{"compound": "BaGdO2", "space_group": "R-3m", "system": "(01-12) surface, ending in half a plane of BaGd over O", "method": "r2SCAN meta-GGA", "surface relaxation Δz of the outer Gd atoms (relative to the slab center, outward positive) [Å]": -0.25, "surface relaxation Δz of the outer Ba atoms (relative to the slab center, outward positive) [Å]": 0.68}
{"compound": "monoclinic La1 O9 V3", "space_group": "P21/m", "system": "(111) slab, terminated by a half-occupied layer of O over a half-occupied layer of O, a half-occupied layer of O and O", "method": "r2SCAN meta-GGA", "surface relaxation Δz of the outer O atoms (relative to the slab center, outward positive) [Å]": 0.07}